{"formula": "Ge2Si", "sg": "Pm", "xc": "PET-MAD-S 1.6 (machine-learned potential)", "formation energy [eV per atom]": 0.00}
{"formula": "Cu2HfSe4Zn", "sg": "I-42m", "xc": "PBEsol", "calculated band gap [eV]": 0.94}